Computed values

Formula; Space group; System; Functional; Remark; Result
N4RuTa3; P-3m1; -; hybrid DFT (HSE06); -; formation energy per atom -0.70 eV per atom
O2Sr; Immm; at 7.5 GPa; DFT (r2SCAN); -; calculated energy gap 2.72 eV
Cu3Pd3V2; C222; -; hybrid DFT (HSE06); not the ground state; magnetic moment 0.68 μB per atom
AlIn2N3; P6_3mc; -; DFT (r2SCAN); -; "a-axis lattice constant 3.389 Å; lattice constant c 16.68 Å; density 5.980 g/cm³; nearest-neighbor distance averaged over all atoms 2.017 Å"